[r2SCAN+rVV10//rev-vdW-DF2] the reaction CCCCC* → CCCC* + C* on Mo(321) (remark: not checked against measurements): reaction energy (each species adsorbed separately) = -0.02 eV
[r2SCAN+rVV10//rev-vdW-DF2] the reaction HCHO* → HCO* + H* on Ru(10-15) (remark: not checked against measurements): reaction energy (each species adsorbed separately) = -0.66 eV